rutile TiO$_2$ supercell (8 formula units) containing 2 interstitial Li plus 2 La substituting for Ti, most stable ordering identified (P1), optimized at zero stress, undistorted rutile axes labeled so that a ≤ b
functional: LDA
remark: not checked against measurements; the rutile cell is partly reconstructed; another form of the cell is lower in this method; undoped rutile TiO2 comes out much too soft; includes local shifts around the defects
average Ti polar off-centering along a: 0.026 Å
average polar shift of Ti in the b direction: 0.024 Å
average c-axis polar displacement of titanium atoms: 0.218 Å
formal-charge ionic polarization: 24.1 μC/cm²

rutile TiO2 with 1 B for Ti and 1 interstitial H in 16 formula units, lowest arrangement found, stress-free, space group P1, the ideal rutile cell's axes a ≤ b
functional: r2SCAN+rVV10
remark: not checked against measurements; the rutile cell can't hold a distortion that may lower it; undoped rutile TiO2 comes out much too soft; includes local shifts around the defects
average Ti polar off-centering along a: 0.004 Å
average polar shift of Ti in the b direction: 0.035 Å
average c-axis polar displacement of titanium atoms: 0.023 Å

perovskite cell of 8 BaTiO$_3$ units with co-substitution of 4 Ba by Na and 4 Ti by Ta, one SQS supercell, zero stress, Cc symmetry, a$_{pc}$ ≤ b$_{pc}$ ≤ c$_{pc}$
functional: r2SCAN+rVV10
remark: not checked against measurements; includes local shifts around the defects
average Ti polar off-centering along a: 0.040 Å
average polar shift of Ti in the b direction: 0.069 Å
average c-axis polar displacement of titanium atoms: 0.069 Å

perovskite cell of 8 BaTiO$_3$ units with co-substitution of 1 Ba by Na and 1 Ti by Nb, one quasi-random supercell, stress: none, space group: R3m, pseudocubic axes: a ≤ b ≤ c
functional: LDA
remark: not checked against measurements; includes local shifts around the defects
average Ti polar off-centering along a: 0.078 Å
average polar shift of Ti in the b direction: 0.078 Å
average c-axis polar displacement of titanium atoms: 0.078 Å

rutile TiO2 with 4 V for Ti and 1 Ti vacancy in 16 formula units, lowest arrangement found, stress-free, space group C2, the ideal rutile cell's axes a ≤ b
functional: LDA
remark: not checked against measurements; functionals disagree on how polar it is; undoped rutile TiO2 comes out much too soft; includes local shifts around the defects
average Ti polar off-centering along a: 0.006 Å
average polar shift of Ti in the b direction: 0.006 Å
average c-axis polar displacement of titanium atoms: 0.000 Å

perovskite BaTiO$_3$ with 2 In substituting for Ti and 1 O vacancy per 8 formula units, minimum-energy configuration among those sampled, fully optimized, P1 symmetry, a ≤ b ≤ c in pseudocubic notation
functional: LDA
remark: not checked against measurements; includes local shifts around the defects
average Ti polar off-centering along a: 0.080 Å
average polar shift of Ti in the b direction: 0.080 Å
average c-axis polar displacement of titanium atoms: 0.032 Å

rutile TiO$_2$ supercell (16 formula units) containing 1 interstitial H plus 1 Bi substituting for Ti, most stable ordering identified (P1), optimized at zero stress, undistorted rutile axes labeled so that a ≤ b
functional: PBEsol
remark: not checked against measurements; the rutile cell can't hold a distortion that may lower it; functionals disagree on how polar it is; undoped rutile TiO2 comes out much too soft; includes local shifts around the defects
average Ti polar off-centering along a: 0.033 Å
average polar shift of Ti in the b direction: 0.033 Å
average c-axis polar displacement of titanium atoms: 0.030 Å

perovskite BaTiO3 with 1 Y for Ba and 1 Al for Ti in 8 formula units, one quasi-random cell, stress-free, space group Cm, pseudocubic axes a ≤ b ≤ c
functional: LDA
remark: not checked against measurements; includes local shifts around the defects
average Ti polar off-centering along a: 0.019 Å
average polar shift of Ti in the b direction: 0.019 Å
average c-axis polar displacement of titanium atoms: 0.101 Å

perovskite cell of 8 CaTiO$_3$ units with co-substitution of 2 Ca by Nd and 2 Ti by Al, stress-free crystal modeled by one SQS with Pm symmetry, pseudocubic lattice constants a ≤ b ≤ c
functional: r2SCAN+rVV10
remark: not checked against measurements; the perovskite cell's tilts and polarity may come from its cation order; includes local shifts around the defects
average Ti polar off-centering along a: 0.000 Å
average polar shift of Ti in the b direction: 0.019 Å
average c-axis polar displacement of titanium atoms: 0.007 Å

anatase-type TiO$_2$ with Ti-site co-doping by 1 Sc and 1 Sb per 16 formula units, lowest-energy configuration found, zero stress, space group Pm, axes of the ideal anatase cell with a ≤ b
functional: PBEsol
remark: not checked against measurements; includes local shifts around the defects
average Ti polar off-centering along a: 0.000 Å
average polar shift of Ti in the b direction: 0.004 Å
average c-axis polar displacement of titanium atoms: 0.004 Å

anatase TiO$_2$ supercell of 16 formula units with 1 P substituting for Ti and 1 N for O, most favorable arrangement found, P1 symmetry, no external stress, a ≤ b in the ideal anatase frame
functional: r2SCAN+rVV10
remark: not checked against measurements; includes local shifts around the defects
average Ti polar off-centering along a: 0.033 Å
average polar shift of Ti in the b direction: 0.005 Å
average c-axis polar displacement of titanium atoms: 0.019 Å

perovskite SrTiO$_3$ with 2 Na substituting for Sr and 1 O vacancy per 8 formula units, cell relaxed to zero stress, most favorable configuration found, in space group Pm, pseudocubic coordinate system with a ≤ b ≤ c
functional: LDA
remark: not checked against measurements; its symmetry isn't settled; omits the quantum motion that keeps real SrTiO3 non-polar; includes local shifts around the defects
average Ti polar off-centering along a: 0.007 Å
average polar shift of Ti in the b direction: 0.043 Å
average c-axis polar displacement of titanium atoms: 0.000 Å

rutile TiO$_2$ supercell (16 formula units) with 1 La and 1 P substituting for Ti atoms, most stable ordering identified (P1), optimized at zero stress, undistorted rutile axes labeled so that a ≤ b
functional: PBEsol
remark: not checked against measurements; the rutile cell is partly reconstructed; the rutile cell can't hold a distortion that may lower it; undoped rutile TiO2 comes out much too soft; includes local shifts around the defects
average Ti polar off-centering along a: 0.064 Å
average polar shift of Ti in the b direction: 0.086 Å
average c-axis polar displacement of titanium atoms: 0.084 Å

perovskite BaTiO$_3$ with 1 Mg substituting for Ti and 1 O vacancy per 8 formula units, zero-stress geometry with Cm symmetry, lowest-energy atomic arrangement found, axes chosen so that a$_{pc}$ ≤ b$_{pc}$ ≤ c$_{pc}$
functional: LDA
remark: not checked against measurements; includes local shifts around the defects
average Ti polar off-centering along a: 0.029 Å
average polar shift of Ti in the b direction: 0.029 Å
average c-axis polar displacement of titanium atoms: 0.047 Å

anatase-type TiO$_2$ with Ti-site co-doping by 1 La and 1 Sb per 16 formula units, most favorable arrangement found, P1 symmetry, no external stress, a ≤ b in the ideal anatase frame
functional: r2SCAN+rVV10
remark: not checked against measurements; functionals give different space groups; includes local shifts around the defects
average Ti polar off-centering along a: 0.020 Å
average polar shift of Ti in the b direction: 0.006 Å
average c-axis polar displacement of titanium atoms: 0.037 Å

rutile TiO$_2$ supercell (16 formula units) with 2 In and 1 Mo substituting for Ti atoms, most stable ordering identified (P1), optimized at zero stress, undistorted rutile axes labeled so that a ≤ b
functional: LDA
remark: not checked against measurements; the rutile cell can't hold a distortion that may lower it; undoped rutile TiO2 comes out much too soft; includes local shifts around the defects
average Ti polar off-centering along a: 0.020 Å
average polar shift of Ti in the b direction: 0.028 Å
average c-axis polar displacement of titanium atoms: 0.031 Å
formal-charge ionic polarization: 9.5 μC/cm²